{"compound": "ScCuRbSe3", "space_group": "P21/m", "method": "r2SCAN+rVV10", "nearest neighbours (Cu–Se) [Å]": 2.40, "nearest neighbours (Sc–Se) [Å]": 2.68, "nearest neighbours (Rb–Se) [Å]": 3.39}
{"compound": "Rb2EuBr5", "space_group": "Pnma", "method": "r2SCAN+rVV10", "nearest neighbours (Eu–Br) [Å]": 2.88, "nearest neighbours (Rb–Br) [Å]": 3.38}